Crystal  Space group  Functional  Result  experiment
FeO₂  C2/m  r2SCAN+U  largest atomic moment 3.27 μB; magnetisation 0.00 T; lead of parallel spins over the best other order -167.6 meV per magnetic atom  -
Rb₃NiPd₂F₉  P3̄m1  r2SCAN+U  theoretical least direct gap 2.16 eV  -
Ti2FeIr4Zn  P4/mmm  r²SCAN  shear modulus 84 GPa; Young's modulus 225 GPa  -
CaNi₃ZnAl  P2/m  r²SCAN  net moment 0.00 μB/atom  -
Fr₂ZrAs₂  Ibam  r2SCAN+rVV10  net moment 0.00 μB/atom  -
MnTe  F4̄3m  r2SCAN+rVV10  theoretical least direct gap 1.95 eV  MnTe (zincblende, F-43m): band gap 3.2 eV (film, metastable, MBE-grown)
CoMnF8  P-1  r²SCAN  net moment 0.60 μB/atom  -
In₂AlN₃  P6₃mc  r²SCAN  net moment 0.00 μB/atom  -